Computed values

| formula | space group | case | method | remark | result |
|---|---|---|---|---|---|
| monoclinic Pb2Sn4S4TeSe | Cm | - | PBEsol | - | volume 27.4 Å³ per atom |
| hexagonal Mg2RhAl3 intermetallic | P63/mmc | (10-10) slab, 4.5 Å film | PBEsol | - | surface energy 1.12 J/m² |
| orthorhombic Cu3SbS4 | Pmn21 | bismuth-on-sulfur substitution (site 3 of 3), 1 in 16 | LDA | - | substitution energy 1.47 eV |
| Ca3Zn4 | C2/m | In substituting for Zn (8-fold site), 1 in 20 | r²SCAN+SOC | doubtful: it includes the strain energy of another functional's geometry | substitution energy -0.57 eV |
| orthorhombic In2Al3P2As3(100) | Imm2 | 6.1 Å film | HSE06 | - | mean distance to the nearest neighbour 2.448 Å; distance between the film's outermost nuclei 4.825 Å; shortest distance between two atoms 2.352 Å |
| cubic Ba2MgIrO6 (barium magnesium iridium oxide) | Fm-3m | strontium-on-magnesium substitution, 1 in 4 | HSE06 | not the ground state | largest spin moment on one atom 1.651 μB |
| Sr5Sn2 | - | (001) film, about 8 Å thick, with Al for the outermost Sn | HSEsol | doubtful: this k-mesh is coarse for a metal | work function 2.90 eV |
| RuPtNi2Al4 | P4/mmm | - | BEEF-vdW | - | density of states within about 0.4 eV of the Fermi level 0.389 states/eV per atom |
| cubic V7Ge (vanadium germanide) | Pm-3 | - | r²SCAN | - | lattice constant a 4.740 Å |
| Sc12ZrIn3 | P4/mmm | Ga substituting for In (site 2 of 2), 1 in 6 | PET-MAD-S 1.6 (machine-learned potential) | - | substitution energy 0.05 eV |
| tetragonal Au4Cu4Ge (gold copper germanide) | I4/mmm | (001) slab, 3.8 Å film | rev-vdW-DF2 | doubtful: it includes the strain energy of another functional's geometry | surface energy 1.30 J/m² |
| rhombohedral Hf2Ta2C3 (hafnium tantalum carbide) | R3m | (11-20) slab, 8.0 Å film | r²SCAN | - | surface energy 3.30 J/m² |